Calculated properties

crystal & space group & method & average DOS within approximately ±0.2 eV of the Fermi level [states/eV per atom] & degree of spin polarisation around EF [%] & max. atomic spin moment ms [μB] \\
\hline
intermetallic Co₂PtNi₂ & R-3m & GGA-PBE & 1.197 & -73.18 & 1.829 \\
FeBaCO₂ & P4/mmm & vdW-DF-C09 & 0.353 & -3.75 & 1.992 \\